Computed values

Compound & Space group & Theory & Remark & Formation energy [eV/atom] \\
\hline
Nb$_4$Cr$_4$Sn & Imm2, #44 & PET-OMat-S (machine-learned potential) & - & 0.1 \\
CaGa2SnO6 & R-3 & LDA & - & -2.3 \\
Zr2ZnSi & Amm2 & PBEsol & - & -0.7 \\
Y4LuP5 & I4/m, tetragonal & HSE06 & doubtful: it includes the strain energy of another functional's geometry & -1.8 \\
SnWMoS$_6$ & Cm, #8 & mBEEF & doubtful: it includes the strain energy of another functional's geometry & -0.4 \\
BaRa$_2$Al$_3$Si$_3$H$_3$ & R3, #146 & PET-MAD-S 1.6 (machine-learned potential) & - & -0.4 \\
Nb$_2$MoZn & P4/mmm, #123 & r2SCAN & - & -0.1 \\
Ge$_2$SnCl$_7$F & Cm, #8 & r2SCAN+rVV10 & - & -1.2 \\